Task: estimate the LAK on r²SCAN geometries result for a Ga atom (bonded to 5 O at 1.84 to 2.29 Å) in amorphous InGaZnO4 of low density (5.24 g/cm³) (defect-free, quenched sample 3) (remark: such values missed their lab check; a learned potential made the glass).
Answer: ⁷¹Ga NMR quadrupolar coupling parameter C_Q -8.6 MHz